Simulation summary

compound; system; functional; remark; shear domain wall energy (Frenkel-Kontorova model) [eV/nm]; energy per unit length of a tensile strain soliton (FK model) [eV/nm]; Frenkel–Kontorova width of a tensile-type domain wall [nm]
antiparallel BL HfS2 in the AbC AcB → AbC BaC sliding transition; vertical pressure P_z = 1 GPa, site labels in bottom-up order, uppercase anions; r2SCAN+rVV10; not checked against measurements; 0.830; 1.294; 6.37